First-principles data

| crystal | symmetry | functional | result |
|---|---|---|---|
| FrLuTe₂ | P6₃/mmc | DD-r²SCANH | computed energy band gap 2.50 eV |
| Ba3Cd3SbAs2H3 | R3 | PET-OMAD-S (machine-learned potential) | lowest optical-branch frequency at the BZ center (negative for an imaginary mode) 51.54 cm⁻¹ |